Computed values

Crystal, Symmetry, Case, Functional, Remark, Result, lab value
tetragonal B2AsP, #115, 2/2 superlattice, r2SCAN, -, onset of strong absorption (10 per μm) 3.594 eV; reflectance at 589 nm 27.37 %; refractive index at 589 nm 3.195; extinction coefficient at 589 nm 0.005; refractive index at 193 nm 3.095; extinction coefficient at 193 nm 4.040, -
CrMnO4, Cmcm, -, r2SCAN, not the ground state, magnetic moment 0.83 μB per atom, "Mn0.5Cr0.5O2 (alloy, orthorhombically distorted rutile, CaCl2 type, Pnnm): saturation moment per atom = 0.107 μB"